Computed values

Within GFN1-xTB (tight binding), zirconium sulfide (ZrS2) [I4_1/amd] (remark: doubtful: it relaxed to a cell whose proportions differ from the given one's by over 8%) is found to have an energy relative to the Fm-3m structure of -47.32 meV/atom.
calcium iron rhenium oxide (CaFeReO6) [Pc] was studied in DFT-r2SCAN, where its largest spin moment on one atom equals 4.090 μB.
Within HSE06@PBE, lithium barium rhenium oxide (LiBa2ReO6) [Fm-3m] (on the lattice of LiSr2ReO6) is found to have a calculated band gap of 3.60 eV.
Within DFT-PBEsol, zincblende Sn0.5Ge0.5 (at 4 GPa) is found to have a lattice constant a of 5.979 Å, a density of 5.945 g/cm³ and a mean distance to the nearest neighbour of 2.589 Å.